First-principles data

Compound	Space group	Theory	Magnetic moment per atom [Bohr magnetons per atom]
fergusonite YNbO4	C2/c	r²SCAN	0.00